First-principles data

Crystal  Space group  Case  Method  Average DOS within approximately ±0.2 eV of the Fermi level [states/eV per atom]
Ir5Ni  Amm2  at 8 GPa  LAK  1.238
Co₆MoTi  No. 187  under biaxial strain of -3% in the (0001) plane  SCAN  0.707